DFT results

CuInP2S6-type CuYP2S6 monolayer, uniform polarization reversal at fixed lattice, starting with the dipole pointing up, s is the path length over all atoms; r²SCAN+rVV10 (remark: not checked against measurements); height of the mobile cation above the mid-plane of the layer at s = 0.29 Å 1.00 angstrom; height of the mobile cation above the mid-plane of the layer at s = 0.58 Å 0.74 angstrom; height of the mobile cation above the mid-plane of the layer at s = 0.9 Å 0.48 angstrom; height of the mobile cation above the mid-plane of the layer at s = 1.2 Å 0.24 angstrom; height of the mobile cation above the mid-plane of the layer at s = 1.51 Å 0.00 angstrom